We ran derived from VASP (r2SCAN) and from the RPA on formation and cohesion (on r2SCAN's orbitals) on HfSnF6 (space group R-3) and found that its RPA correction to the DFT formation energy is 0.15 eV/atom.
We ran derived from our DFT code (r2SCAN) and from the RPA on formation and cohesion (on r2SCAN's orbitals) on SrPt₂ (space group Fd3̄m, No. 227) and found that its RPA correction to the DFT formation energy is 0.06 eV/atom.
We ran derived from VASP (r2SCAN) and from the RPA on formation and cohesion (on r2SCAN's orbitals) on Ni₃Cu₁₃ (space group Amm2, No. 38) and found that its RPA correction to the DFT formation energy is -0.01 eV/atom.
When rhombohedral nickel subselenide is calculated with derived from our DFT code (r2SCAN) and from the RPA on formation and cohesion (on r2SCAN's orbitals), the RPA correction to the DFT formation energy is 0.01 eV/atom.